Computed values

Q: What does r2SCAN meta-GGA give for BaPdBi [P-6m2]?
A: The bulk modulus B0 is 48 GPa.